Computed values

Q: What does DD-PBE0 on r2SCAN geometries give for an additional Ag atom in phosphosilicate glass (PSG) containing one P atom for every eight Si atoms (Fermi level at mid-gap) (remark: not checked against measurements; the glass is a bond-switching model)?
A: The q of the most stable charge state is 1 e.

Task: estimate the HSE06 on r2SCAN+rVV10 geometries result for Pca2₁ ZrO2 with Ba on 3.12% and Mo on 3.12% of the cation sites (stress-free, one quasi-random Zr30BaMoO64 cell, uniform polarization reversal with the polar and spacer layers swapping roles) (remark: not checked against measurements).
Answer: polarisation switching barrier 22.2 meV per formula unit

Task: estimate the r2SCAN result for a carbon–scandium defect pair (CN–ScAl) in wurtzite AlN (charge +3, C1 symmetry).
Answer: bond length r(C–N) in the defect centre 1.381 Å and total magnetic moment (spin contribution) 0 μ_B

Task: estimate the harmonic transition-state theory on optB88-vdW//rev-vdW-DF2 result for the surface reaction SiHF3_ads → SiHF2_ads + F_ads on Ti5Si3(0001), Si/Ti termination (remark: the same calculation in rev-vdW-DF2 missed its lab check on barriers; the program warned about an electronic state; the barrier may be too low, as DFT didn't follow the whole path; it probably has a faster way to split).
Answer: log10 of the rate constant of the forward reaction in s⁻¹ at 200 °C 10.8, log10 of the rate constant of the forward reaction in s⁻¹ at 300 °C 11.2, log10 of the rate constant of the forward reaction in s⁻¹ at 400 °C 11.5, common logarithm of the rate constant of the back reaction in s⁻¹ per site, at 300 °C and unit coverages 1.0 and log10 γ at 300 °C, γ = reaction probability per gas-surface collision 0.0

Q: What does r2SCAN molecular dynamics give for the recoil ejection of Zr from the surface of hydroxylated monoclinic ZrO2(-111), with 4.5 bridging OH per nm² (kick along the outward normal to the Zr atom, which has 6 Zr-O bonds to the surface and lies 2.05 Å below the highest atom, 1.33 nm² cell at 0 K, one trajectory after a recoil of 23.0 eV, the departing fragment being the kicked atoms with any ligands that hung on them, less any that have broken away) (remark: may be off, as the trajectory didn't conserve energy well)?
A: The normal-component kinetic energy of the leaving fragment at 7.85 fs is 21.01 eV, the normal-component kinetic energy of the leaving fragment at 16.21 fs is 17.74 eV, the normal-component kinetic energy of the leaving fragment at 23.68 fs is 14.32 eV, the normal-component kinetic energy of the leaving fragment at 34.18 fs is 9.32 eV, the normal-component kinetic energy of the leaving fragment at 47.68 fs is 4.59 eV and the normal-component kinetic energy of the leaving fragment at 64.18 fs is 3.43 eV.

Task: estimate the LAK on r2SCAN geometries result for an O atom (bonded to 2 Ga and 1 Zn; 3.17 Å from the defect) at an O vacancy holding one H (charge -1; as H on metal; the missing O was bonded to 2 Ga and 1 Zn; nearest metals Ga at 1.7 Å, Ga at 2.0 Å, Zn at 2.2 Å, Ga at 3.6 Å and Ga at 3.6 Å) in amorphous Ga-Zn-O with Ga:Zn = 1:1 (remark: such values missed their lab check; a learned potential made the glass; metals trap two of the electrons).
Answer: ¹⁷O QCC (C_Q) 4.20 MHz

Q: What does LAK on r2SCAN geometries give for Be-doped AlAs (F-43m, 6.25% of Al sites substituted, 1.4×10²¹ cm⁻³) (periodic array of neutral dopants, at the undoped r2SCAN lattice, no spin-orbit coupling) (remark: not checked against measurements)?
A: The hole–dopant scattering potential (rms matrix element × cell volume) for states 0.78 Å⁻¹ apart and 0.18 eV from the band edge is 38 eV Å³.

Task: estimate the r2SCAN with HSE06 band edges result for interstitial nitrogen (N_i) in Al3InP4 (space group P-43m) (an ordered alloy) (remark: a lower state may be missing).
Answer: zero-phonon energy for hole capture at a centre of charge -1 1.40 eV, lattice relaxation energy for hole capture by the -1 charge state 0.53 eV, mean energy of the phonons coupled to hole capture by a centre of charge -1 47 meV, lower bound on the Huang–Rhys factor S for hole capture in charge state -1 11.2, classical activation barrier to radiationless hole capture at a centre of charge -1 0.36 eV and emission FWHM at room temperature for hole capture in charge state -1 0.44 eV

Q: What does ωB97M-V/SMD//B3LYP-D4 give for Si-H bond cleavage in SiH(SiH3)(OH)-H (Si cluster model) by aqueous HF (3 further explicit waters, etchant at 1 mol/L, associative path) (remark: this method missed its lab check)?
A: The ΔE‡_elec(gas) contribution to ΔG‡ (25 °C) is 26.1 kJ/mol, the continuum solvation component of the Gibbs free energy barrier at 25 °C is -5.2 kJ/mol, the zero-point correction to the Gibbs free energy barrier at 25 °C is -2.5 kJ/mol, the finite-temperature enthalpy correction to the Gibbs free energy barrier (without ZPVE) at 25 °C is 0.7 kJ/mol and the entropic contribution (−TΔS‡) to the Gibbs free energy of activation at 25 °C is 45.1 kJ/mol.

Task: estimate the r2SCAN+rVV10//rev-vdW-DF2 result for H* on Co/Si-terminated CoSi(100) with 3.4 CH2CHCH2* per nm² (1.17 nm² cell) (remark: the same calculation in rev-vdW-DF2 missed its lab check on clean surfaces; the slab's lower magnetic state isn't used).
Answer: reaction energy of formation from gaseous H2 -0.30 eV and ΔE_ads relative to the clean surface (positive = weaker adsorption) -0.02 eV

Q: What does PBEsol on rescaled r2SCAN geometries give for a free-standing 1.73 nm thick (100) film of AsNb (space group I4_1md) (10 atomic layers, 300 K, current along [010]) (remark: not checked against measurements; functionals differ widely on its moments; very sensitive to the Fermi level)?
A: The G_ball/W (ΔEF = -0.2 eV) is 7.39 G₀/nm, the G_ball/W (ΔEF = -0.1 eV) is 6.26 G₀/nm, the G_ball/W (ΔEF = +0.1 eV) is 4.22 G₀/nm and the G_ball/W (ΔEF = +0.2 eV) is 4.21 G₀/nm.

Task: estimate the HISS result for a single O vacancy near where noncrystalline Al2O3 meets the (11-20) face of ZnO (2.1 Å into the amorphous Al2O3 from interface 1, at a site bonded to 3 Al, Fermi level at the VBM of ZnO, against O2 molecules) (remark: one site in one model; not converged with the cell's size; a lower structure may be missing; not checked against measurements).
Answer: E_f (q = +2) -2.19 eV

Task: estimate the rev-vdW-DF2 with HSE06 band edges result for interstitial silicon (Si_i) in quartz-type GeO2 (with the pure elements as reservoirs) (remark: a lower state may be missing; an unsure finite-size correction; the guest may have taken a host atom's site; not checked against measurements).
Answer: defect formation energy with EF halfway between the VBM and CBM -2.83 eV

Q: What does ωB97M-V/SMD//B3LYP-D4 give for the splitting of the Si–Si bond of the SiGe model cluster Si(GeH3)2(OH)-SiH3 in water with HF2⁻ as the etching species (3 further explicit waters, etchant at 1 mol/L, associative path) (remark: this method missed its lab check)?
A: The electronic energy of the bond-cleaved second intermediate (new substituent at the center) measured from the reactants at infinite separation is 4.0 kJ/mol.

Task: estimate the PBEsol ΔSCF on r2SCAN+rVV10 geometries result for a surface In atom (bonded to 5 O, and to N of the adsorbate; 1.7 Å below the adsorbate-free surface's top heavy atom; one of 3 alike) beside the adsorbed product of the step OH* + N2H4 → NHNH2* + H2O on (111) facet of In2O3 in the bixbyite structure, hydroxylated to 3.4 bridging OH per nm² (coverage 0.56 per nm²) (remark: its calibration, in a metal, may not carry over; the product may have lower forms).
Answer: BE(In 3d5/2) relative to E_vac of the surface prior to adsorption (single-line experimental calibration) 448.49 eV

Task: estimate the DD-r2SCAN result for a sulfur–hydrogen defect pair (S_N–H_i) in wurtzite GaN (net spin 1 μB at charge +1 and 0 μB at charge 0, in a metastable form at charge +1) (remark: one charge is never the lowest (negative U); the pair isn't bound at some charges; such barriers missed their lab check, and real ones can be far lower).
Answer: Marcus electron-capture barrier, q = +1 0.38 eV, classical hole capture barrier at charge 0 from the configuration coordinate diagram 0.25 eV and ΔEb for h⁺ capture (Marcus), initial charge state 0 0.07 eV

Q: What does PBEsol on HSE06 geometries give for a scandium–vacancy defect pair (ScMg–VMg) in rock salt MgO (charge +2, spin 3/2, about C2v symmetry, nucleus: O with 6 Mg at 2.08 to 2.13 Å, 2.95 Å from the atom with the most spin, mean of 4 alike)?
A: The Fermi contact hyperfine coupling a_iso of ¹⁷O is -0.18 MHz, the ¹⁷O anisotropic HFCC A_aniso (A∥ = A_iso + 2A_aniso) is -1.59 MHz, the e²qQ/h for ¹⁷O is -0.46 MHz and the net spin within the atom's Voronoi cell is 0.034 electrons.

Task: estimate the HSE06 result for gallium vacancy near the heterointerface of pseudomorphic Al0.25Ga0.75N grown on GaN(0001) (1.0 Å into the Al0.25Ga0.75N from interface 2, the N face, (000-1), of GaN against Al0.25Ga0.75N, at a site bonded to 4 N) (remark: one site in one model; the defect moves or rebonds away from this site; this method missed its lab check).
Answer: isotropic HFCC (14N) of the atom with the largest spin population, charge state +4 30.7 MHz

Task: estimate the binary-encounter-Bethe (BEB) theory on G0W0 levels//ωB97X-D3(BJ) result for gaseous SeH(vinyl) (name: hydrido(vinyl)selenium) (remark: not checked against measurements).
Answer: total cross section for ionization by electron impact at 10 eV 0.322 Å², total cross section for ionization by electron impact at 12 eV 0.857 Å², total cross section for ionization by electron impact at 15 eV 2.21 Å², total cross section for ionization by electron impact at 20 eV 4.53 Å², total cross section for ionization by electron impact at 30 eV 7.63 Å² and total cross section for ionization by electron impact at 50 eV 9.81 Å²

Task: estimate the r2SCAN+rVV10//rev-vdW-DF2 result for dissociation of adsorbed Si3H8 into SiH3SiH2SiH2* and H* on Si-terminated CoSi2(111) bearing 0.7 ⁱPr-DAD per nm² (1.49 nm² cell, iPr-dad: 1,4-diisopropyl-1,4-diazabutadiene) (remark: the same calculation in rev-vdW-DF2 missed its lab check on clean surfaces' barriers).
Answer: activation energy (Ea) relative to the adsorbed reactant state 0.41 eV and Ea,app (from the gas-phase reactant) -0.24 eV

Q: What does r2SCAN give for an O atom (bonded to 4 Zn; 3.32 Å from the defect) at interstitial H (charge -1; as a hydroxyl; nearest metals Zn at 2.3 Å, Zn at 2.3 Å, Zn at 2.4 Å, Zn at 2.6 Å and Zn at 2.9 Å) in amorphous Ga-Zn oxide (Ga:Zn = 1:5) (remark: such values missed their lab check; a learned potential made the glass; it may ionize in a larger cell; metals trap two of the electrons, and in HSE06 such forms are almost never as stable as charge +1; includes a lasting rearrangement of the glass)?
A: The ¹⁷O QCC (C_Q) is 1.79 MHz and the quadrupole asymmetry parameter η is 0.49.

Q: What does HSE06 on r2SCAN+rVV10 geometries give for a bilayer of H-MoSeTe (Te-Mo-Se from the bottom) on H-MoSeTe (Se-Mo-Te from the bottom) in AbA CbC stacking (sites lettered from the bottom, anions in capitals) (remark: not checked against measurements)?
A: The computed band-gap energy is 1.70 eV.

Task: estimate the optB88-vdW on rev-vdW-DF2 geometries result for an ordered monolayer of the phosphonic acid C6H7O3P (R-PO(OH)2 → RPO3H* + ½ H2, R = phenyl) on bare (0001)-oriented rhenium surface (5.08 molecules per nm², 2 per cell) (remark: not checked against measurements; noisy by about 0.05 eV).
Answer: WF of the uncoated surface 5.27 eV

Task: estimate the transition-state theory with Eckart tunneling on PBE0-D3(BJ)//ωB97X-D3(BJ) result for the reaction of MoCl2F2 with HF to form MoClF3 and HCl in the gas phase (remark: the same calculation in ωB97M-V missed its lab check on rates).
Answer: log10(k∞/cm³ molecule⁻¹ s⁻¹) at 100 °C -19.7, log10(k∞/cm³ molecule⁻¹ s⁻¹) at 200 °C -18.3, log10(k∞/cm³ molecule⁻¹ s⁻¹) at 300 °C -17.4 and log10(k∞/cm³ molecule⁻¹ s⁻¹) at 400 °C -16.7